DFT results

Zn2InAl2, (100) film, about 10 Å thick (on the ordered crystal's own axes), with Sn for the outermost In
functional: HISS
computed energy gap: 0.00 eV

Nb2VMo (110) surface (Fm-3m, #225), 4.5 Å thick film
functional: HSE
remark: doubtful: it includes the strain energy of another functional's geometry
surface energy: 2.67 J/m²

Zn2Sn2AsSb3 (C2, #5)
functional: PET-OMat-S (machine-learned potential)
isotropic shear modulus μ (Hill approximation): 22.34 GPa
Young's modulus (Voigt–Reuss–Hill average): 56.85 GPa
Poisson's ratio (Hill): 0.273
longitudinal wave velocity of the polycrystalline aggregate: 3.639 km/s
shear sound speed (polycrystalline): 2.035 km/s
θD from elastic constants: 214.5 K

BaMg5Pt2 (010) surface (Immm, #71), 4.1 Å thick film
functional: GGA-PBEsol
surface energy: 0.82 J/m²

InGaP2 (P-4m2, #115), silicon on the gallium site (Si_{Ga}) (site 3 of 3), 1 of 8 replaced
functional: GGA-PBEsol
substitutional energy: 1.11 eV

Rh2AgSe4 (I41/amd, #141), chlorine on the selenium site (Cl_{Se}), 1 of 16 replaced
functional: GGA-PBEsol
substitutional energy: -0.19 eV

Ti7Al (Fm-3m, #225), neutral missing aluminum atom (v_{Al}), 32-atom simulation cell
functional: HSE
electronic density of states near the Fermi level (within about 0.4 eV): 1.074 states/eV per atom

ZrSe3 (P21/m, #11), tin on the selenium site (Sn_{Se}) (site 2 of 3), 1 of 24 replaced
functional: r2SCAN+D3(BJ)
substitutional energy: 0.87 eV

Ga4Al2As5Sb (P1, #1), neutral aluminum on the gallium site (Al_{Ga}) (site 2 of 4), 24-site supercell, all Δμ = 0 relative to the elemental phases
functional: GGA-PBEsol
defect formation energy: -0.25 eV

FeIr4Al3 (P4/mmm, #123), neutral missing iron atom (v_{Fe}), 32-atom simulation cell
functional: TASK
electronic density of states near the Fermi level (within about 0.4 eV): 0.152 states/eV per atom
spin polarisation near the Fermi level: 10.04 %
total magnetization of the cell: 13.31 μ_B
largest local magnetic moment (spin contribution): 3.609 μ_B

Ba2ScBiO6 (R-3, #148), neutral missing oxygen atom (v_{O}), 30-atom simulation cell
functional: r²SCAN
computed maximum gap around the Fermi energy: 1.803 eV
computed gap between the highest occupied and lowest unoccupied levels: 1.803 eV

Ti2RuAl3 (P63/mmc, #194), neutral missing aluminum atom (v_{Al}), 36-site supercell, all Δμ = 0 relative to the elemental phases
functional: HSE
remark: doubtful: it includes the strain energy of another functional's geometry
defect formation energy: 2.37 eV